Calculated properties

When Y-substituted polar orthorhombic Hf$_{0.25}$Zr$_{0.75}$O$_2$ with Y on 6.25% of cation sites and 1.56% of the O sites vacant to compensate it (unstressed, one Zr$_{23}$Hf$_7$Y$_2$O$_{63}$ SQS, uniform polarization inversion, SA-type oxygen displacement across the cation planes, Pbcm structure on the path) is calculated with r²SCAN+rVV10 (remark: this method missed its lab check; real films switch at far lower fields), the intrinsic coercive field from the maximum slope of the switching path, forward is 16.4 MV/cm and the intrinsic switching field from the maximum slope of the energy path, backward is 15.2 MV/cm.
We ran PBEsol on r²SCAN geometries on vacancy-mediated migration of Cu in cubic Mo$_3$Si [#223] (substituting for Mo, as a complex with a vacant Mo site) (remark: not checked against measurements; an upper bound; activation energies built on it missed their lab check) and found that its barrier to long-range 3D migration is 2.29 eV and its highest transition-state energy among the impurity hops, referenced to the ground-state impurity–vacancy complex is 0.97 eV.
We ran r²SCAN+rVV10 on diamond(111), with one H on each top C atom, after adsorbing 6.8 HF per nm² (surface area of 0.88 nm² per cell) (remark: a rebuilt layer, which a real surface needn't reach; from a provisional projection) and found that its ⟨ICOHP⟩ of intact C–C back bonds, before modification, surface C sites taking up 1 added F is -10.78 eV and its mean ICOHP of the intact C–C back bonds after modification, for surface C bonded to 1 added F is -10.52 eV.
We ran DD-RSH-CAM on interstitial Au in alpha-quartz SiO$_2$ (remark: this charge state isn't settled) and found that its minimum Au–Si interatomic distance in charge state -2 is 2.47 Å and its minimum Au–Si interatomic distance in charge state -3 is 2.41 Å.